Simulation summary

We ran r2SCAN on Si: the Si(001) surface with 2 P and 4 H added, structure 987c8f and found that its energy change from the start is -4.64 eV.